Simulation summary

CdS in P63mc, No. 186, (10-10) inversion domain boundary with the IDB* structure, εxx = εyy = +2% with x and y in the plane, one per 28 Å in a periodic cell
functional: TASK on r²SCAN geometries
remark: not checked against measurements; a shift away from the gap comes only from the repetition
calculated bandgap narrowing: -0.024 eV
valence band edge shift with respect to the perfect crystal: 0.003 eV
conduction-band-edge shift with respect to the defect-free crystal, ΔE_CBM: 0.027 eV